First-principles data

| crystal | system | theory | remark | quadrupole coupling C_Q of ¹⁷O [MHz] | field-gradient asymmetry η |
|---|---|---|---|---|---|
| reduced-density amorphous InGaZnO₄ (ρ = 5.53 g cm⁻³) | O atom (bonded to 1 In and 2 Ga at 1.80 to 2.25 Å), pristine structure from quench run 1 | r2SCAN meta-GGA | such values missed their lab check; a learned potential made the glass | 4.78 | 0.85 |